Calculated properties

Crystal; System; Theory; Remark; Energy relative to the wurtzite phase [meV per formula unit]
planar-constrained hexagonal h-AlN with 33.3% of the cations replaced by Sc; stress-free, one quasi-random Al32Sc16N48 cell; DFT-r2SCAN; not checked against measurements; 86.3
lanthanum-doped zinc blende Ga₀.₇₅Sc₀.₂₅N, 16.7 at.% on the cation sublattice; stress-free, one quasi-random Ga28Sc12La8N48 cell; HSE06 on r2SCAN+rVV10 geometries; not checked against measurements; 58.3
lanthanum-doped zinc blende Al₀.₇₅Sc₀.₂₅N, 12.5 at.% on the cation sublattice; stress-free, one quasi-random Al30Sc12La6N48 cell; HSE06 on r2SCAN+rVV10 geometries; not checked against measurements; 94.9
ZB Al₀.₆₇Sc₀.₃₃N containing 2.08% magnesium and 2.08% titanium (cation basis); stress-free, one quasi-random Al30Sc16TiMgN48 cell; r2SCAN+rVV10; not checked against measurements; 112.5
ZB GaN containing 8.33% zinc and 4.17% tantalum (cation basis); stress-free, one quasi-random Ga42Zn4Ta2N48 cell; DFT-PBEsol; not checked against measurements; 43.5
Ca/Hf co-doped rocksalt AlN with 16.7% Ca and 16.7% Hf on the cation sites; stress-free, one quasi-random Al32Ca8Hf8N48 cell; HSE06 on r2SCAN+rVV10 geometries; the same calculation in r2SCAN+rVV10 missed its lab check; 227.6
layered hexagonal GaN (layers constrained to be planar) doped with 12.5% Mg on the cation sublattice and charge-compensated by 4.17% vacancies on the N sublattice; stress-free, one quasi-random Ga42Mg6N46 cell; r2SCAN+rVV10; not checked against measurements; 355.1
planar-constrained hexagonal h-Al₀.₇₅Sc₀.₂₅N with 12.5% of the cations replaced by Gd; stress-free, one quasi-random Al30Sc12Gd6N48 cell; r2SCAN+rVV10; not checked against measurements; 135.1